Q: What does r2SCAN give for AlP [P-6m2]?
A: The formation energy is -0.1 eV per atom.
When AlP (sphalerite, F-43m) is measured, the formation enthalpy is -0.8633 eV/atom.

Q: What does PET-OMat-S (machine-learned potential) give for Li4CaMgSi2 [R3m]?
A: The volume is 19 Å³ per atom.